According to r2SCAN+U+rVV10, I12K4OTi4 (No. 8) has a mean Bader basin volume V_Bader of K of 23.7 Å³, a mean Bader basin volume V_Bader of Ti of 11.5 Å³, a mean Bader basin volume V_Bader of O of 14.0 Å³ and a mean Bader basin volume V_Bader of I of 49.3 Å³.

According to r2SCAN meta-GGA, Cu2CdSiTeSe3 (Cm) has a mean Bader basin volume V_Bader of Cu of 15.8 Å³, a mean Bader basin volume V_Bader of Cd of 22.0 Å³, a mean Bader basin volume V_Bader of Si of 11.4 Å³, a mean Bader basin volume V_Bader of Te of 35.4 Å³ and a mean Bader basin volume V_Bader of Se of 29.8 Å³.

At the r2SCAN meta-GGA level, La3Pd2Ge3 (Cmcm) shows a mean Bader basin volume V_Bader of La of 23.0 Å³, a mean Bader basin volume V_Bader of Pd of 23.5 Å³ and a mean Bader basin volume V_Bader of Ge of 25.6 Å³.

At the r2SCAN meta-GGA level, La3MgAlS7 (P63) shows a mean Bader basin volume V_Bader of La of 20.9 Å³, a mean Bader basin volume V_Bader of Mg of 5.4 Å³, a mean Bader basin volume V_Bader of Al of 5.0 Å³ and a mean Bader basin volume V_Bader of S of 29.3 Å³.

At the r2SCAN meta-GGA level, AsGdS (No. 62) shows a mean Bader basin volume V_Bader of Gd of 16.3 Å³, a mean Bader basin volume V_Bader of As of 22.8 Å³ and a mean Bader basin volume V_Bader of S of 25.0 Å³.

At the r2SCAN meta-GGA level, Ag8Mg2Sc (No. 12) shows a mean Bader basin volume V_Bader of Sc of 11.3 Å³, a mean Bader basin volume V_Bader of Mg of 6.3 Å³ and a mean Bader basin volume V_Bader of Ag of 21.4 Å³.

At the r2SCAN meta-GGA level, Hf2S3 (R-3) shows a mean Bader basin volume V_Bader of Hf of 13.0 Å³ and a mean Bader basin volume V_Bader of S of 25.2 Å³.

At the r2SCAN+U level, double perovskite CoLa2O6Ti shows a mean Bader basin volume V_Bader of La of 17.5 Å³, a mean Bader basin volume V_Bader of Co of 8.8 Å³, a mean Bader basin volume V_Bader of Ti of 6.6 Å³ and a mean Bader basin volume V_Bader of O of 12.2 Å³.

At the r2SCAN+rVV10 level, C13H13CuN3O3 (No. 4) shows a mean Bader basin volume V_Bader of N of 14.1 Å³, a mean Bader basin volume V_Bader of H of 6.5 Å³, a mean Bader basin volume V_Bader of Cu of 9.3 Å³, a mean Bader basin volume V_Bader of C of 10.4 Å³ and a mean Bader basin volume V_Bader of O of 14.5 Å³.

According to r2SCAN+rVV10, CeI8Sn2 (No. 12) has a mean Bader basin volume V_Bader of Ce of 20.5 Å³, a mean Bader basin volume V_Bader of Sn of 27.0 Å³ and a mean Bader basin volume V_Bader of I of 49.1 Å³.

According to r2SCAN+rVV10, CsRbIn2Cl4 (P2/m) has a mean Bader basin volume V_Bader of Cs of 38.0 Å³, a mean Bader basin volume V_Bader of Rb of 29.2 Å³, a mean Bader basin volume V_Bader of In of 32.4 Å³ and a mean Bader basin volume V_Bader of Cl of 36.4 Å³.

According to r2SCAN meta-GGA, Ag3Ca3P (No. 63) has a mean Bader basin volume V_Bader of Ca of 15.3 Å³, a mean Bader basin volume V_Bader of Ag of 27.8 Å³ and a mean Bader basin volume V_Bader of P of 42.1 Å³.